According to HSE06 on r²SCAN geometries, a Ga atom (bonded to 4 O; 2.83 Å from the defect) at interstitial H (charge -1; as a hydroxyl; nearest metals In at 2.7 Å, In at 2.8 Å, In at 2.8 Å, Ga at 2.8 Å and Ga at 2.9 Å) in low-density a-InGaZnO4 (ρ = 4.75 g/cm³) (remark: such values missed their lab check; a learned potential made the glass; it may ionize in a larger cell; metals trap two of the electrons, and in HSE06 such forms are almost never as stable as charge +1; includes a lasting rearrangement of the glass; the sign means little, as η is near 1) has a quadrupole coupling C_Q of ⁷¹Ga of 17.3 MHz.